Calculated properties

compound & system & functional & remark & infrared intensity lost (per cell, as that of one line of the same height) [km/mol] \\
\hline
α-cristobalite SiO2(101) surface with 4.9 single silanol groups per nm² & loss peak (mostly the O-H stretch of weakly hydrogen-bonded OH bonded to Si; the higher in wavenumber of 2 such) in the infrared difference spectrum (after less before, reacting groups only, field normal to the surface, 20 cm-1 line width) of the step O-MoOCl3* + H → O-MoOCl2* + HCl (earlier: MoOCl4 binds at O-H and loses Cl as HCl), 1.6 nm² cell & r2SCAN+rVV10 & not checked against measurements; the product may have lower forms & 66 \\